Computed values

We ran r2SCAN+rVV10 on the band of the rock of CH2 bonded to C and N (mixed with the rock of CH3 bonded to C; the 3rd highest in wavenumber of 3 such; 3 modes per cell) at the reacting site after the step O-H* + Hf(NEt2)4 → O-Hf(NEt2)3* + HNEt2 on α-cristobalite SiO₂(101) slab bearing 4.9 single silanols (≡Si-OH) per square nanometer of surface (1.6 nm² per periodic cell) (remark: such values missed their lab check in r2SCAN+rVV10; the product may have lower forms) and found that its harmonic vibrational frequency (intensity-weighted average) is 781 cm-1 and its harmonic freq. (deuterated, H → D) is 582 cm-1.